Calculated properties

compound & system & theory & remark & IR intensity per cell with the field normal to the surface [km/mol] \\
\hline
clean (100) face of silicon with p(2×2)-ordered buckled dimers & band of the symmetric C-H stretch of CH3 bonded to N (the higher in wavenumber of 2 such; one mode per cell) at the reacting site after the step Hf(NEtMe)4 → Hf(NEtMe)3* + NEtMe*, cell covering 1.2 square nanometres & rev-vdW-DF2 & not checked against measurements; the product may have lower forms & 0.1 \\
amorphous SiO2 with 4.1 OH/nm² & band of the umbrella of CH3 bonded to N (2 modes per cell) at the reacting site after the step O-H* + SiMe3(NMe2) → O-SiMe2(NMe2)* + CH4, cell covering 1.5 square nanometres & DFT (PBEsol) & not checked against measurements; one small patch, and a learned potential made the glass; the product may have lower forms & 3.9 \\